DFT results

With DSH, we obtain for ordered In<sub>0.25</sub>Al<sub>0.75</sub>P (Amm2, no. 38) a calculated band gap of 2.18 eV.
With r²SCAN, we obtain for Mg<sub>3</sub>CdTeS<sub>3</sub> (R3m, no. 160) (-0.5% strain applied along the [11-20] axis) a total energy per atom referenced to zero strain of 0.100 meV per atom and an axial stress under uniaxial loading (tensile positive) of -0.252 GPa.
With r²SCAN+SOC, we obtain for Ta<sub>2</sub>Si (ditantalum silicide) (I4/mcm, no. 140) a volume of 16.0 Å³ per atom.
With SevenNet-l3i5 (machine-learned potential), we obtain for YCuOS (R-3m) (remark: without LO-TO splitting) a highest optical phonon frequency at Γ of 439 1/cm.